DFT results

Formula & System & Theory & Remark & Defect level (+2/0) above EV of a-Al₂O₃ [eV] \\
\hline
an O vacancy near the interface of amorphous Al2O3 on amorphous SiO2 & 5.9 Å into the amorphous SiO2 from interface 2, at a site bonded to 2 Si & TASK & one site in one model; not converged with the cell's size; the same calculation in HSE06 missed its lab check & 1.15 \\